Calculated properties

Compound  Space group  Theory  Remark  Theoretical VBM–CBM gap [eV]
Be3As2  Ia-3  r2SCAN+rVV10  -  1.02
SnBa2Te5  Pnma  r2SCAN+rVV10  -  0.00
Co(HCO2)2·2H2O  P21/c  r2SCAN+U  -  3.66
BaSbF5  Pbcm  HSE06  -  6.12
AlCuTeS  I212121  HSE06  -  1.85
GeMo31S64  P-6m2  HSE06  -  0.41
Al9Co4Zr11  Cmmm  r2SCAN  -  0.00
Cr3GaC2  P63/mmc  r2SCAN  -  0.00
Sr3Rh2Sb2  Pbcm  r2SCAN+rVV10  -  0.00
GeSiSe3  C2/m  HSE06  -  1.41
RbAu(SeO4)2  C2/m  HSE06  -  3.12
MgGa2Te2S2  R-3m  HSE06+D3  -  2.06
FeBi2NaO6  P21  r2SCAN+U  -  1.45
HgCd2Se2S  Imm2  r2SCAN+rVV10  -  0.55
NbRb3Te2Se2  Pnma  r2SCAN+rVV10  -  1.75
HfRhCu2  F-43m  r2SCAN+rVV10  -  0.00
WLa6O12  R-3  G0W0 with spin-orbit coupling  -  4.95
Cu2ZnSnS4  I-42m  r2SCAN  -  0.33
PtCd8Hg7Se8S8  P1  HSE06  -  0.60
Bi4NiTb2  P-4m2  r2SCAN+rVV10  4f levels left out  0.00
ordered SiSe0.25S0.75  P-1  r2SCAN+D4  -  0.09
V3LaO9  C2221  r2SCAN  -  2.97
NbCu2CsTe4  Pna21  HSE06  -  1.63
GdCsSiS4  P212121  HSE06  -  3.93